Computed values

1. monoclinic Sn2SeTe (Cm, no. 8): HSE06 calculated band gap 0.7 eV
2. Rb4HgP2 (R-3m): vdW-DF-cx volume 38 Å³/atom
3. monoclinic La4Pt2Pd2As3P (C2, no. 5): HSE06 (remark: doubtful: it includes the strain energy of another functional's geometry) energy relative to the Imm2 order -5.951 meV/atom
4. trigonal ZrTiVN3 (P3m1, no. 156), under biaxial strain of +2.4% in the (0001) plane: PET-OMat-S (machine-learned potential) energy relative to the unstrained cell 11.68 meV/atom, mean in-plane stress, positive in tension 7.857 GPa
5. monoclinic Sc6SnGeS4 (C2/m, no. 12), under uniaxial strain of +2% in the [010] direction: SevenNet-0 (machine-learned potential) volume 20 Å³/atom
6. trigonal InAl5AsSb5 (P3m1, no. 156): MACE-MPA-0 (machine-learned potential) formation energy -0.2 eV/atom
7. Al2SSe2 (I41md), at 2 GPa: PBEsol median energy of the optical transitions 5.935 eV
8. monoclinic PbCdF4 (C2/m, no. 12), lattice parameters set to PbCuF4 values: r²SCAN transverse speed of sound in a polycrystal 1.637 km/s, elastic Debye temperature 221.6 K
9. rhombohedral AuInO2 (R-3m, no. 166), lattice parameters set to AgInO2 values: PBEsol mean distance to the nearest neighbour 2.086 Å, mean distance from the Au site to its 2 nearest neighbours 2.053 Å
10. tetragonal Pb3HgTe4 (P4/mmm, no. 123), external pressure of 8 GPa: r²SCAN (remark: doubtful: two programs disagree under PBEsol) refractive index at 589 nm 4.744
11. C12Cl8N4S2 (C2/m), at 2 GPa: r2SCAN+rVV10 (remark: doubtful: the gap is so narrow that the bands may be crossed or inverted) calculated smallest direct gap 0.162 eV
12. trigonal Ti3TaIn2C2 (P3m1, no. 156): LDA (remark: doubtful: it includes the strain energy of another functional's geometry) formation energy -0.7 eV/atom